First-principles data

Crystal	Space group	System	Theory	Result
K2CaZnAs2	Ibam, no. 72	-	HSE06 hybrid DFT	calculated minimum direct band gap 1.88 eV; calculated electronic band gap Eg with SOC included 1.57 eV
Nb2CuGa3	P6_3/mmc, no. 194	-	r2SCAN meta-GGA	imaginary part of the interband dielectric function at 3 eV 16; imaginary part of the interband dielectric function at 5 eV 16
Rb2NaAgSe2	Ibam, no. 72	-	HSE06 hybrid DFT	calculated band-gap energy 2.14 eV
YCd2SbO6	R3, no. 146	-	r2SCAN meta-GGA	mh (∥ ab) 3.7 m_0; hole effective mass along the c axis 4.3 m_0
NiSeO3	C2/m	-	r2SCAN+U+rVV10	me* at 7° from [10−1] 0.99 m_0; me* at 9° from [101] 2.7 m_0; electron effective mass along [010] 3.0 m_0
Ac4O4(PO4)Cl	Pmn21	-	r2SCAN meta-GGA	n(Ac 6d) per atom summed over filled states 1.1; occupied Ac 6d band center relative to the valence band maximum -1.79 eV; n(Ac 5f) per atom summed over filled states 0.4; occupied Ac 5f band center relative to the valence band maximum -1.30 eV; n(P 3p) per atom summed over filled states 1.1; occupied P 3p band center relative to the valence band maximum -5.12 eV
Rb2Si2O5	C2/c, no. 15	-	r2SCAN meta-GGA	mean Bader effective charge QB of Rb 0.88 e; mean Bader effective charge QB of Si 3.33 e; mean Bader effective charge QB of O -1.68 e
Ba2EuB6O12	R-3, no. 148	Mössbauer signal from 151Eu nuclei	r2SCAN meta-GGA	Eu Mössbauer shift δ (w.r.t. EuF3) -13.6 mm/s; Eu quadrupole coupling constant -22.40 mm/s; principal EFG component Vzz at the Eu site -17.8 ×10²¹ V/m²; asymmetry parameter of the electric field gradient at Eu 0.00
NpBeP	P6_3/mmc, no. 194	-	r2SCAN meta-GGA	density of states at the Fermi level 0.34 per eV per atom
EuZnSi	P6_3/mmc, no. 194	-	r2SCAN meta-GGA	n(Si 3p) per atom summed over filled states 3.5; EF-referenced center of mass of the occupied Si 3p partial DOS -2.13 eV
RbNaHfBr6	P-31c, no. 163	-	r2SCAN+rVV10	me* (∥ ab) 7.3 m_0; electron effective mass along c 9.1 m_0
elpasolite Cs2NaYF6	-	-	r2SCAN meta-GGA	elastic tensor component C11 65.3 GPa; elastic tensor component C12 24.6 GPa; elastic tensor component C44 21.2 GPa
YVRu2	P4/mmm, no. 123	-	r2SCAN meta-GGA	n(Y 4d) per atom summed over filled states 2.2; EF-referenced center of mass of the occupied Y 4d partial DOS -2.33 eV; n(V 3d) per atom summed over filled states 3.7; EF-referenced center of mass of the occupied V 3d partial DOS -2.73 eV; n(Ru 4d) per atom summed over filled states 7.4; EF-referenced center of mass of the occupied Ru 4d partial DOS -2.66 eV
RbRhNpSe3	P2_1/m, no. 11	-	r2SCAN+rVV10	enthalpy of formation -1.24 eV/atom
Mn4GeSe8	F-43m, no. 216	-	r2SCAN+SOC	total spin magnetisation (μ₀M_spin) 0.60 T
YH3	P6_3cm, no. 185	-	r2SCAN meta-GGA	electron density-of-states effective mass 0.47 m_0; effective conduction band density of states (300 K) 8.1e+18 cm⁻³; energy separation to the next conduction band 1.22 eV; hole mass 0.36 m_0; density-of-states mass md* for holes 0.36 m_0; hole effective density of states (Nv) at 300 K 5.5e+18 cm⁻³
Li2Ba2USe5	C2/m	-	r2SCAN+rVV10	mh* along b 0.61 m_0; effective hole mass parallel to a 4.9 m_0
Hf6AlSn	P4/mmm, no. 123	-	r2SCAN meta-GGA	principal EFG component Vzz at the Al site -0.44 ×10²¹ V/m²; asymmetry parameter of the electric field gradient at Al 0.00; magnitude of the Al quadrupole coupling constant 1.55 MHz; highest Al NQR frequency 0.466 MHz; principal EFG component Vzz at the Sn site -0.28 ×10²¹ V/m²; asymmetry parameter of the electric field gradient at Sn 0.00
YNi4Si	Cmmm, no. 65	-	r2SCAN meta-GGA	V/N 13.3 Å³ per atom
Mn2AuC	P6_3/mmc, no. 194	-	r2SCAN meta-GGA	R(450 nm) 48 %; R(550 nm) 53 %; R(633 nm) 60 %; R(650 nm) 61 %
DyCoSn	Pnma, no. 62	-	r2SCAN meta-GGA	plasma energy ħω_p 1.54 eV; √⟨v_F²⟩ 1.96 ×10⁵ m/s; resistivity–mean free path product (ρλ) 45.3 ×10⁻¹⁶ Ω m²; smallest principal plasma frequency 1.46 eV; maximum plasma frequency 1.60 eV; product of bulk resistivity and mean free path (ρ0λ) along the optimal axis 44.4 ×10⁻¹⁶ Ω m²
Ba2SnGeSe5	Cmc21	-	r2SCAN+rVV10	Bader volume averaged over Ba sites 26.8 Å^3; Bader volume averaged over Sn sites 23.1 Å^3; Bader volume averaged over Ge sites 17.3 Å^3; Bader volume averaged over Se sites 34.5 Å^3
Na3AuS2	R-3c, no. 167	-	HSE06 hybrid DFT	calculated minimum direct band gap 3.97 eV; calculated electronic band gap Eg with SOC included 3.43 eV; calculated lowest direct energy gap with spin–orbit effects 3.87 eV
DyPdGa	Pnma, no. 62	-	r2SCAN meta-GGA	Re(ε) at 633 nm -6.3; imaginary relative permittivity (2nk) at 633 nm 13
Ce3NiPt2Pb2Sn	Amm2, no. 38	-	r2SCAN meta-GGA	n(Ce 5d) per atom summed over filled states 2.2; EF-referenced center of mass of the occupied Ce 5d partial DOS -2.75 eV; n(Ce 4f) per atom summed over filled states 1.2; EF-referenced center of mass of the occupied Ce 4f partial DOS -0.38 eV; n(Ni 3d) per atom summed over filled states 8.9; EF-referenced center of mass of the occupied Ni 3d partial DOS -1.88 eV
SrCaMg2In4	R-3m	-	r2SCAN meta-GGA	Re(ε) at 633 nm -5.0; imaginary relative permittivity (2nk) at 633 nm 25
LaCeBr6	Amm2	-	r2SCAN+rVV10	principal EFG component Vzz at the La site -6.30 ×10²¹ V/m²; asymmetry parameter of the electric field gradient at La 0.52; magnitude of the La quadrupole coupling constant 31.4 MHz; highest La NQR frequency 6.53 MHz
NaTlSiF6	P312	-	r2SCAN meta-GGA	electron density-of-states effective mass 2.1 m_0; effective conduction band density of states (300 K) 7.7e+19 cm⁻³; energy separation to the next conduction band 1.10 eV; hole mass 1.7 m_0; density-of-states mass md* for holes 3.3 m_0; hole effective density of states (Nv) at 300 K 1.5e+20 cm⁻³
Co2GaGe	P4/mmm, no. 123	-	r2SCAN meta-GGA	K0 182 GPa
SrZr3N4	R-3m, no. 166	-	r2SCAN meta-GGA	enthalpy of formation -1.76 eV/atom
YNiZnGe2	I-4m2	-	r2SCAN meta-GGA	Re(ε) at 633 nm -0.21; imaginary relative permittivity (2nk) at 633 nm 16
LaFeO3	P4mm, no. 99	-	r2SCAN+U	mh (∥ ab) 0.93 m_0; hole effective mass along the c axis 0.92 m_0